amorphous aluminum strontium potassium oxide (Al₀.₆₃Sr₀.₂₁K₀.₁₆O₁.₂₃₅) by r2SCAN+rVV10 (remark: a learned potential made the glass) -> mean Born charge (Al) 2.47 e, mean Born charge (K) 1.18 e, mean Born charge (O) -1.82 e, mean Born charge (Sr) 2.37 e
amorphous La2O3, Sr on La's site by hybrid DFT (HSE06) (remark: this method failed its lab check; a learned potential made the glass) -> standard deviation over sites of the transition level above valence band (0/-1) 0.18 eV
a-AlSiON (30.2 at.% Al, 12.9 at.% Si, 28.4 at.% O and 28.4 at.% N) by r2SCAN+rVV10 (remark: a learned potential made the glass) -> harmonic heat capacity (500 K) 0.993 J/(g K), harmonic heat capacity (600 K) 1.05 J/(g K)
a-S-Ge-Si-Ga-Se (27 at.% Ge, 14 at.% Si, 7 at.% Ga and 6.8 at.% Se, balance S) by r2SCAN+D3 (remark: a learned potential made the glass) -> formation energy -0.352 eV/atom
a-Cu-B-P (22 at.% B and 22 at.% P, balance Cu) by DFT (r2SCAN) (remark: a learned potential made the glass) -> density 5.94 g/cm³
Ni-Ta-Si-Al metallic glass (20 at.% Ta, 15 at.% Si and 10 at.% Al, balance Ni) by DFT (r2SCAN) (remark: a learned potential made the glass) -> harmonic heat capacity (500 K) 0.319 J/(g K), harmonic heat capacity (600 K) 0.322 J/(g K)
amorphous ZrO2, Te on Zr's site by hybrid DFT (HSE06) (remark: this method failed its lab check; a learned potential made the glass) -> standard deviation over sites of the transition level above valence band (+2/+1) 0.35 eV, standard deviation over sites of the transition level above valence band (+1/0) 0.18 eV, standard deviation over sites of the transition level above valence band (0/-1) 0.30 eV, standard deviation over sites of the transition level above valence band (+2/0) 0.25 eV
a-S-Sb-Ge (29 at.% Sb and 21 at.% Ge, balance S) by r2SCAN+rVV10 (remark: a learned potential made the glass; this method failed its lab check; its conductivities tend to be low) -> Allen-Feldman thermal conductivity at 300 K 0.170 W/(m K), thermal diffusivity at 300 K 0.120 mm²/s
a-Te-Se-Sb-Si (32 at.% Se, 20 at.% Sb and 13 at.% Si, balance Te) by r2SCAN+rVV10 (remark: a learned potential made the glass) -> harmonic heat capacity (500 K) 0.249 J/(g K), harmonic heat capacity (600 K) 0.251 J/(g K)
a-Nb₂O₅, Ge-for-Nb substitution (GeNb), mean over sites, Fermi level at the valence band's top, against Ge and bcc Nb by DFT (r2SCAN) (remark: the same calculation in HSE06 failed its lab check; a learned potential made the glass) -> formation energy (charge 0) 6.11 eV, formation energy (charge -1) 6.47 eV, formation energy (charge -2) 9.64 eV, formation energy (charge -3) 12.67 eV
a-Te-Si-Ge-Se (14 at.% Si, 13 at.% Ge and 12 at.% Se, balance Te) by DFT (r2SCAN) (remark: a learned potential made the glass) -> static dielectric constant 17.090
a-SiCaON (32.3 at.% Si, 8.1 at.% Ca, 33.4 at.% O and 26.2 at.% N) by r2SCAN+rVV10 (remark: a learned potential made the glass) -> mean Born charge (Ca) 2.42 e, mean Born charge (N) -2.23 e, mean Born charge (O) -1.88 e, mean Born charge (Si) 3.14 e